Calculated properties

A sheet of Hf2ZrTiTe8 was studied in TM, where its electronic density of states near the Fermi level (within about 0.4 eV) equals 0.343 states/eV per atom.
D019 MoCo3 (space group P63/mmc) was studied in DFT-PBEsol, where its electronic density of states near the Fermi level (within about 0.4 eV) equals 0.910 states/eV per atom, its near-E_F spin polarization equals -2.07 % and its largest atomic spin magnetic moment equals 0.314 μB.